formula, space group, functional, remark, heat of formation [eV per atom]
scandium hafnium nitride ScHf₂N₃, "P-3m1, trigonal", mBEEF, doubtful: it includes the strain energy of another functional's geometry, -1.96
O3-NaTiS2, R-3m, LDA, doubtful: it includes the strain energy of another functional's geometry, -1.51